First-principles data

Al3 As3 In1 Sb1 [Cm, monoclinic]
functional: MACE-MPA-0 (machine-learned potential)
volume: 26.2 Å³/atom

C1 Hf1 N2 Ti2 [P3m1, trigonal], vanadium-for-titanium substitution (next to 3 C and 3 N), 25% V
functional: SCAN
mean density of states in a window of roughly ±0.4 eV centred on EF: 0.375 states/eV per atom

Ba1 Bi1 Cd2 Sb1(11-20) [P3m1, trigonal], 9.9 Å film
functional: DFT (PBE)
mean distance to the closest neighbouring atom: 3.032 Å
film thickness (nucleus to nucleus): 8.055 Å
separation of the closest pair of atoms: 2.879 Å

α-quartz SiO2 [P3221], B substituting for Si, 1 in 9
functional: LAK
net spin magnetization integrated over the cell: 1 Bohr magnetons
largest local spin magnetic moment μ_spin: 0.280 Bohr magnetons

1T-SnSe2, freestanding sheet, 1 layer
functional: r2SCAN+rVV10
remark: doubtful: it includes the strain energy of another functional's geometry
formation energy per atom: -0.38 eV atom⁻¹

B2 CoGa [Pm-3m, cubic], Al_Ga center, 1 in 16
functional: DFT (PBE)
remark: doubtful
mean density of states in a window of roughly ±0.4 eV centred on EF: 0.589 states/eV per atom
spin polarization near EF: 4.56 %

N1 Nb1 Ta1 [P31m, trigonal], V_Nb^{0} center, 27-atom cell, from the pure elements
functional: DFT (PBEsol)
formation energy: 3.17 eV

YSc5N6 [P2/m]
functional: DFT (PBEsol)
volume: 11.7 Å³/atom

In1 N3 Sc2 [Amm2, orthorhombic], Zn_In center (site 1 of 2), 1 in 4
functional: WC
remark: doubtful: it includes the strain energy of another functional's geometry
energy of substitution: 0.59 eV

fcc Au, V_Au^{0} center, 27-atom cell
functional: AM05
remark: doubtful: the k-mesh, or the interpolation on it, may be too coarse
mean density of states in a window of roughly ±0.4 eV centred on EF: 0.346 states/eV per atom

HfPdSi [Pnma], (001) surface, 11.4 Å film
functional: DFT (PBE)
mean distance to the closest neighbouring atom: 2.579 Å
film thickness (nucleus to nucleus): 9.987 Å
separation of the closest pair of atoms: 2.472 Å

3R-MoSe2 [R3m], sheet, 3 layers
functional: DFT-LDA
remark: doubtful
electron affinity: 4.38 eV

ordered Hg0.8Zn0.2Te [Imm2, orthorhombic]
functional: DFT-LDA
volume: 31.8 Å³/atom

ordered Hf0.5Zr0.5(10-10) [R-3m, rhombohedral], 4.5 Å film
functional: DFT (PBE)
mean density of states in a window of roughly ±0.2 eV centred on EF: 1.757 states/eV per atom

Al6P3As2Sb [C2]
functional: SevenNet-0 (machine-learned potential)
B0: 79 GPa

ordered Cd0.5Zn0.5O(11-20) [P3m1, trigonal], 5.2 Å film
functional: PET-MAD-S 1.6+D3(BJ) (machine-learned potential)
surface energy γ: 1.09 J/m2

In2 O3, film, in (0001) orientation,, about 10 Å thick, with Y for the outermost In
functional: PBE0@PBE
computed energy band gap: 3.92 eV

Ga2TeSe, sheet
functional: HSE03
computed energy band gap: 1.81 eV

Hf1 S1 Se1 [Cm, monoclinic], freestanding sheet, 1 layer
functional: PBE+D3(BJ)
ionisation energy: 5.84 eV

Ga2 In1 Sb3(100) [Imm2, orthorhombic], 4.4 Å film
functional: HSE06 hybrid DFT
electron affinity: 3.53 eV

K3NaCr2O8 [P-3m1], Br substituting for O (2-fold site), 12.5% Br
functional: DFT (PBEsol)
net spin magnetization integrated over the cell: 1 Bohr magnetons
largest local spin magnetic moment μ_spin: 0.827 Bohr magnetons

Al1 Ga1 Mg1 O4 [R3m, rhombohedral], N_O center (next to 1 Ga and 3 Mg), 25% N
functional: DFT (PBE)
net spin magnetization integrated over the cell: 1 Bohr magnetons
largest local spin magnetic moment μ_spin: 0.651 Bohr magnetons

S2 Se1 Sn2 Te1 [P3m1, trigonal], Al_Sn center (next to 3 S and 3 Se), 1 in 8
functional: PBE+D3(BJ)
mean density of states in a window of roughly ±0.4 eV centred on EF: 0.273 states/eV per atom

cubic Mn3Ga(110) [Fm-3m, cubic], 4.0 Å film
functional: DFT (PBEsol)
remark: not the ground state; doubtful
mean density of states in a window of roughly ±0.2 eV centred on EF: 0.942 states/eV per atom
spin polarization near EF: 2.15 %
largest local spin magnetic moment μ_spin: 2.127 Bohr magnetons

Mo2 S6 Zr1 [Cm, monoclinic], freestanding sheet, 2 layers
functional: PBE+D3(BJ)
vacuum work function: 5.99 eV

ordered GaSe0.5S0.5 [P6_3mc, hexagonal], freestanding sheet, 3 layers
functional: PBE+D3(BJ)
remark: doubtful
ionisation energy: 5.18 eV

TaN, (11-20) film, about 10 Å thick, with Nb for the outermost Ta
functional: DFT (PBE)
mean distance to the closest neighbouring atom: 2.175 Å
thickness between the outermost atoms: 8.688 Å
nearest-neighbour separation between a substitutional atom and the host film: 2.073 Å

rutile SnO2 [P42/mnm], neutral O interstitial, 24-atom cell, Sn-rich
functional: PET-OMat-S+D3(BJ) (machine-learned potential)
formation energy: 4.94 eV

MnP-type PdGe [Pnma], (001) surface, 9.5 Å film
functional: rev-vdW-DF2
computed energy band gap: 0.00 eV

N1 V1, film, in (11-20) orientation,, about 8 Å thick, with Ti for the outermost V
functional: DFT (PBEsol)
vacuum work function: 3.83 eV

α-Sr2VO4(001) [I4/mmm, tetragonal], 6.3 Å film
functional: AM05
mean density of states in a window of roughly ±0.2 eV centred on EF: 0.393 states/eV per atom
spin polarization near EF: 85.00 %
largest local spin magnetic moment μ_spin: 0.641 Bohr magnetons

Ge1 P1, V_Ge^{0} center (site 2 of 3) in a sheet, 36-atom cell
functional: HSEsol
remark: doubtful: the step to a band edge, which was taken from another method's bands, may not hold here
ionisation energy: 5.88 eV